| crystal | case | theory | remark | result |
|---|---|---|---|---|
| In-Ga-O in the amorphous phase (In:Ga at. ratio 1:5) | O atom (bonded to 1 In and 2 Ga at 1.86 to 2.18 Å), undefected host, quenched structure no. 8 | r2SCAN with semicore states | such values missed their lab check; a learned potential made the glass | ¹⁷O quadrupolar coupling constant C_Q 5.99 MHz |
| amorphous In-Zn oxide (In:Zn = 5:1) | O atom (bonded to 3 In and 1 Zn; 3.11 Å from the defect) at interstitial H (charge -1; as H on metal; nearest metals In at 1.7 Å, In at 1.8 Å, In at 2.7 Å, Zn at 3.4 Å and Zn at 3.6 Å) | r²SCAN | such values missed their lab check; a learned potential made the glass; usually not the lowest form at this charge; the sign means little, as η is near 1 | ¹⁷O quadrupolar coupling constant C_Q 1.18 MHz; electric field gradient asymmetry parameter 0.94 |
| amorphous In-Ga-Zn oxide (In:Ga:Zn = 3:2:1) | O atom (bonded to 2 Ga and 1 Zn; to 1 In, 2 Ga and 1 Zn without the defect; 2.62 Å from the defect) at an O vacancy holding two H (charge 0; as two H on metals; the missing O was bonded to 2 In, 1 Ga and 1 Zn; nearest metals Zn at 1.7 Å, Ga at 2.0 Å, In at 2.8 Å, In at 2.8 Å and In at 3.2 Å) | LAK on r2SCAN geometries | such values missed their lab check; a learned potential made the glass; includes a lasting rearrangement of the glass | ¹⁷O quadrupolar coupling constant C_Q 4.45 MHz |
| In-Ga-O in the amorphous phase (In:Ga at. ratio 2:1) | O atom (bonded to 2 In and 2 Ga; 2.91 Å from the defect) at an O vacancy holding one H (charge -1; as H on metal; the missing O was bonded to 1 In and 2 Ga; nearest metals In at 1.5 Å, Ga at 2.1 Å, Ga at 2.1 Å, In at 3.2 Å and Ga at 3.4 Å) | r²SCAN | such values missed their lab check; a learned potential made the glass; the structure isn't a minimum in HSE06; it may ionize in a larger cell; metals trap two of the electrons, and in HSE06 such forms are almost never as stable as charge +1 | ¹⁷O quadrupolar coupling constant C_Q 1.62 MHz; electric field gradient asymmetry parameter 0.41 |